Computed values

formula & space group & system & method & remark & result \\
\hline
amorphous In-Ga-Zn oxide (In:Ga:Zn = 10:1:1) & - & O atom (bonded to 3 In; to 4 In without the defect; 3.72 Å from the defect) at interstitial H (charge -1; as a hydroxyl; nearest metals In at 2.6 Å, Ga at 2.7 Å, In at 2.7 Å, In at 3.1 Å and Zn at 3.2 Å) & r²SCAN & not checked against measurements; a learned potential made the glass; metals trap two of the electrons, and in HSE06 such forms are almost never as stable as charge +1; includes a lasting rearrangement of the glass; without the cell's charged background, about 0.2 eV higher per unit of positive charge; with the core hole its sign may differ & initial-state O 1s core-level binding energy shift relative to the O average in the defect-free film -0.38 eV; initial-state ΔBE(O 1s) vs. the same atom without the defect -0.08 eV \\
gas-phase reaction Fe(acac)3 + NH3 → Fe(NH2)(acac)2 + Hacac & - & acac: acetylacetonato & PBE0-D3(BJ) & not checked against measurements; the saddle lies below the separated products; a ground state's spin is unsure; a lower saddle may have been missed; the barrier from the reactants' complex may be much higher & apparent enthalpy barrier of the single step at 298 K, relative to infinitely separated reactants 64.3 kJ mol⁻¹; entropy of activation at 298 K and 1 bar (elementary step, from separated reactants) -150 J/(mol K) \\
KNa2 & P63/mmc & structure optimized with r2SCAN & r²SCAN + Boltzmann transport with a constant mean free path & this method missed its lab check; a lower, magnetic state may exist; the bands' parts of the mean Hall coefficient nearly cancel, so unequal scattering could change even its sign & 295 K ordinary Hall coeff. (low field, B along a, − for electrons, + for holes) -3.69 ×10⁻¹⁰ m³/C; low-field ordinary Hall coefficient RH at 295 K for B ∥ c -1.92 ×10⁻¹⁰ m³/C; ordinary Hall coefficient R0 in the weak-field limit at 295 K, averaged over directions (negative for electron-like carriers) -3.10 ×10⁻¹⁰ m³/C \\
solid Zr(C8H14NO2)2(OiPr)2 (C8H14NO2 has SMILES CCN(CC)C(=O)C=C(C)[O-]) & - & molecular crystal, sp. gr. P21/c, Z(primitive) = 4 & rev-vdW-DF2 & this method missed its lab check on differences between like compounds; this functional's sublimation energies depend on the pseudopotentials & static-lattice sublimation energy 176.7 kJ mol⁻¹; subl. enthalpy (298 K, ΔE_static − 2RT approximation) 171.7 kJ mol⁻¹; crystal dissociation energy into unrelaxed monomers 194.3 kJ mol⁻¹; energy change on relaxing an isolated molecule from its crystal geometry -17.6 kJ mol⁻¹ \\
otherwise clean Si(001)-2×1, with one P atom in the nearest like top site that isn't bonded to the site & - & reaction Cl* + H* → HCl(g) (recombinative desorption) at the two atoms of one dimer (Si-Cl and Si-H), 2.36 nm² cell & RPBE//r²SCAN+rVV10 & r2SCAN+rVV10 missed its lab check on barriers; no saddle was found & activation energy 2.38 eV \\
a-InGaZnO4 (cooling rate 270 K/ps) & - & Zn atom (neighbours O at 1.86, 1.94, 2.08 and 2.11 Å; nearest metal In at 3.02 Å; 2.69 Å from the defect) at an O vacancy (charge +2; the missing O was bonded to 1 In, 1 Ga and 1 Zn; nearest metals In at 2.6 Å, Zn at 2.7 Å, Zn at 2.8 Å, Ga at 2.9 Å and In at 3.1 Å) & HSE06 ΔSCF on r²SCAN geometries & not checked against measurements; a learned potential made the glass; includes a lasting rearrangement of the glass; without the cell's charged background, about 0.2 eV higher per unit of positive charge & Zn 2p BE shift vs. mean Zn BE of the defect-free film 0.71 eV \\
the gas-phase dissociative ionization e⁻ + NbO2Br → NbO2 + Br⁺ + 2 e⁻ & - & - & PBE0-D3(BJ)//ωB97X-D3(BJ) & not checked against measurements & 0 K thermochemical threshold energy 15.80 eV \\
one Cr atom on a perfect, vacancy-free 1T-PtS2 ML sheet (freestanding) & - & - & RPBE on r²SCAN+rVV10 geometries & the same calculation in r2SCAN+rVV10 missed its lab check & depth of the deepest binding site below the free-atom energy (positive if bound) 2.49 eV; relative energy of the permeation transition state (reference: isolated atom) 0.02 eV \\
amorphous HfO2 film surface with an areal OH density of 6.7/nm² & - & reaction RuCp2 → Ru(C5H5)* + C5H5* (RuCp2 = bis(cyclopentadienyl)ruthenium), in-plane cell area 1.19 nm², pressure of the gas 10 Pa & transition-state theory on r²SCAN+rVV10 & this method missed its lab check on sticking probabilities; a higher saddle may lie on the way; a lower path may exist; crowded by its periodic images; one patch of a glass that a learned potential made; the product can fall back, so it assumes a further step that takes 1 s; the saddle covers only part of the step; the saddle may be that of another motion; with estimated vibrations & log10 of the net rate per site in s⁻¹ at 150 °C, for this reaction in the absence of competing ones -24.9; log10 of the net rate per site in s⁻¹ at 250 °C, for this reaction in the absence of competing ones -22.7; log10 of the net rate per site in s⁻¹ at 350 °C, for this reaction in the absence of competing ones -21.2; log10 of the net rate per site in s⁻¹ at 450 °C, for this reaction in the absence of competing ones -20.2 \\
reaction Hf(CH3NCH2)(N(CH3)2)* → Hf(N(CH3)2)* + CH3NCH2* on Hf/N-terminated HfN(100) & - & - & optB88-vdW//rev-vdW-DF2 & the same calculation in rev-vdW-DF2 missed its lab check; the program warned about an electronic state; the saddle has no imaginary mode on a rigid slab & forward barrier Ea,fwd, referenced to the adsorbed reactant 1.66 eV \\
h-BN & - & Pd on the B site & r²SCAN+rVV10 with HSE06 band edges & - & 0–0 transition energy for hole capture starting from charge state -1 3.01 eV; relaxation energy for hole capture in charge state -1 0.46 eV; average phonon energy ⟨ħω⟩ for hole trapping at a defect of charge -1 100 meV; lower-bound estimate of the Huang–Rhys parameter S for hole trapping in charge state -1 4.6; classical barrier ΔEb for non-radiative hole capture in the -1 charge state 3.53 eV; emission bandwidth at 300 K for hole capture by a center of charge -1 0.52 eV \\
a-InZnO (In:Zn = 1:2) & - & Zn atom (bonded to 4 O at 1.96 to 2.00 Å) (the highest in coupling of 3 such), pristine structure from quench run 1 & r²SCAN with semicore states & such values missed their lab check; a learned potential made the glass & QCC C_Q for Zn-67 23.3 MHz \\